Calculated properties

trigonal Pr3P2Se (space group P-3m1), (10-12) surface plane by r2SCAN → r2SCAN E_ads(NH3, molecular) -0.87 eV
orthorhombic CoCrP (space group Pnma) by r2SCAN → shear modulus G 46 GPa, Young's modulus E 119 GPa
MoNiB2 (space group Pnma), (210) surface, no spin by r2SCAN → WF 4.85 eV
triclinic OsBi24As7S48 (space group P1) by r²SCAN+rVV10 → calculated density 5.92 g/cc
SrAg3As2 (space group C2/m) by r²SCAN+rVV10 → calculated density 7.35 g/cc, signed distance to the hull of all other phases (positive above) 32 meV atom⁻¹, cohesive energy Ec 3.38 eV atom⁻¹, DOS at the Fermi level 0.22 per eV per atom
monoclinic NbTa7Zn16N24 (space group Pm) by r²SCANh → V/N 12.6 Å³ per atom
cubic Ga7Pt3 (space group Im-3m) by r2SCAN → lowest antisite pair formation energy 1.98 eV
hexagonal Ga2Co3Gd (space group P6/mmm), (21-30) surface plane by r2SCAN → specific surface energy 1.70 J m⁻²
tetragonal spinel manganese orthotitanate, (110) surface plane by r²SCAN+U → specific surface energy 1.03 J m⁻²
triclinic Ti8Al7CuN16 (space group P-1) by r2SCAN → bulk modulus B0 269 GPa
Ag16AlB15Se32 (space group I-4), (102) surface by r2SCAN → specific surface energy 0.27 J m⁻²
BaTe3 (space group P-421m) by the study of doping limits (r²SCAN, against HSE06's band edges) → depth of the n-type pinning level below the bottom of the conduction band 0.34 eV, EF − EV at the p-type doping limit -0.01 eV